[PBEsol] bare anatase TiO2(101), band of the Mo-O stretch of O bonded to Mo (one mode per cell) at the reacting site after the step MoO2Cl2 → MoO2Cl* + Cl*, 1.2 nm² cell (remark: such values missed their lab check in r2SCAN+rVV10; the product may have lower forms): harmonic frequency = 1019 cm⁻¹
[r²SCAN] PtAl2 (Fm-3m), fluorite-type structure, in compression along [111], other stresses relaxed (remark: past the first instability in r2SCAN): transverse strain along [1-10] at 20% compressive strain = 6.9 %, transverse strain along [1-10] at 22% compressive strain = 7.6 %, transverse strain along [1-10] at 24% compressive strain = 8.5 %